formula  symmetry  theory  result
trigonal Zr₃Pt₂  P-3m1  HSE  formation enthalpy -0.78 eV atom⁻¹
orthorhombic In₂Ga₃BAs₆  Pmm2  PET-MAD-S 1.6 (machine-learned potential)  bulk elastic modulus 68 GPa